When a shorted SrRuO3(001)/BaTiO3(001)/SrRuO3(001) MFM stack (tetragonal P4mm ferroelectric, SrO electrode termination) (thickness 13 cation planes, terminated by TiO2, SrRuO3 in the cubic perovskite structure strained to match the ferroelectric, abrupt junctions, single-domain state) is calculated with LDA on r2SCAN+rVV10 geometries (remark: the same calculation in HSE06 missed its lab check; a band edge may be pinned at the Fermi level), the electron Schottky barrier height with polarization pointing away from the interface is 0.72 eV, the n-type Schottky barrier with polarisation pointing towards the interface is 0.23 eV, the depth of the valence-band maximum below the electrode Fermi level (P away from the interface) is 1.03 eV and the depth of the valence-band maximum below the electrode Fermi level (P toward the interface) is 1.52 eV.
We ran HSE06 band edges on the r2SCAN+rVV10 line-up on an orthorhombic (Pca2_1) Hf0.5Zr0.5O2(111) ferroelectric capacitor with Ru(0001) electrodes at zero bias (6 cation planes thick, ordered alloy, hcp Ru strained to fit the film, abrupt single-domain model, polarization counted from cubic fluorite, with 1 O added for each outermost cation at its top interface, polarized away from the top interface) (remark: this method missed its lab check) and found that its electron Schottky barrier height with polarization pointing away from the interface is 3.08 eV, its n-type Schottky barrier with polarisation pointing towards the interface is 2.48 eV, its depth of the valence-band maximum below the electrode Fermi level (P away from the interface) is 2.61 eV and its depth of the valence-band maximum below the electrode Fermi level (P toward the interface) is 3.21 eV.
When the Pt(111)/w-Al0.67Sc0.33N(0001)/Pt(111) capacitor in short circuit (8 cation planes thick, ordered alloy with zigzag chains of the rarer cation, at -2% biaxial strain, fcc Pt strained to fit the film, abrupt single-domain model) is calculated with PBEsol with a finer k-mesh on r2SCAN+rVV10 geometries (remark: the same calculation in HSE06 missed its lab check), the electron Schottky barrier height with polarization pointing away from the interface is 1.74 eV, the n-type Schottky barrier with polarisation pointing towards the interface is 2.13 eV, the depth of the valence-band maximum below the electrode Fermi level (P away from the interface) is 1.35 eV and the depth of the valence-band maximum below the electrode Fermi level (P toward the interface) is 0.96 eV.
When an orthorhombic (Pca2_1) Hf0.5Zr0.5O2(001) ferroelectric capacitor with W(110) electrodes at zero bias (8 cation planes thick, ordered alloy, bcc W strained to fit the film, abrupt single-domain model, polarization counted from cubic fluorite, with 1 O added for each outermost cation at its top interface, polarized away from the top interface) is calculated with r2SCAN+rVV10 (remark: the same calculation in HSE06 missed its lab check), the electron Schottky barrier height with polarization pointing away from the interface is 2.13 eV, the n-type Schottky barrier with polarisation pointing towards the interface is 1.92 eV, the depth of the valence-band maximum below the electrode Fermi level (P away from the interface) is 2.49 eV and the depth of the valence-band maximum below the electrode Fermi level (P toward the interface) is 2.70 eV.